Calculations on SrMgSn3 (space group I-4m2, No. 119) with HSE12 yield a computed E_g of 0.00 eV.
Calculations on TaVCu6Zn4 (space group I4/mmm) (at 5 GPa) with HSE yield a computed E_g of 0.00 eV.
With HSE, we obtain for Na4AuBr3 (space group Cmmm, No. 65) a computed E_g of 2.94 eV.
Calculations on AgCuMgSnTe4 (space group I-4) (+2% uniaxial strain along [001], other dimensions held) with GW (G0W0 from HSE06) yield a computed E_g of 0.83 eV.
Calculations on LuScTi2O7 (space group C2, No. 5) with GGA-PBEsol yield a computed E_g of 3.70 eV.
With r²SCAN, we obtain for Co3N (space group P-6m2) a computed E_g of 0.00 eV.
With HSEsol, we obtain for LaRu (space group P63/mmc, No. 194) a computed E_g of 0.00 eV.
Calculations on CuAlSe2 (space group R3m, No. 160) with TASK yield a computed E_g of 0.48 eV. Experimentally, CuAlSe2 (chalcopyrite, I-42d) has a band gap of 2.7 eV (direct).
Calculations on RuIr7 (space group Fm-3m, No. 225) with HSE yield a computed E_g of 0.00 eV.
Calculations on Ta3MoAsP3 (space group Amm2, No. 38) with GGA-PBEsol yield a computed E_g of 0.00 eV.
With GGA-PBEsol, we obtain for wurtzite CdSe (space group P63mc) (+2% biaxial strain in the (10-10) plane, other dimensions held) a computed E_g of 0.41 eV. In experiments on unstrained CdSe (wurtzite, P63mc), the band gap is 1.75 eV (298 K).
With HSE, we obtain for Mo2NbSb (space group P42/mmc, No. 131) a computed E_g of 0.00 eV.